DFT results

With PBE, we obtain for a neutral H vacancy (site 2 of 2) in H4NF (space group P63mc) (36-atom cell) (remark: doubtful: the cell isn't fully relaxed) a net magnetic moment of the simulation cell (spin only) of 1.001 μ_B and a largest on-site spin moment of 0.646 μ_B.
Calculations on a TiNbB2(010) slab (space group Amm2) (4.9 Å thick) with r2SCAN+rVV10+SOC (remark: doubtful: it includes the strain energy of another functional's geometry) yield a specific surface energy of 4.01 J/m².
Calculations on Bi on the Te site (site 2 of 5) in ordered Sb2Te2.5Se0.5 (space group P1) (1 out of 20) with PBEsol yield a theoretical E_LUMO − E_HOMO of 0.000 eV.
Calculations on a neutral Al-site vacancy in ordered In0.5Al0.5N (space group R3m) (pure-element reservoirs, 28-atom supercell) with r2SCAN (remark: doubtful: it includes the strain energy of another functional's geometry) yield a formation energy of 8.45 eV.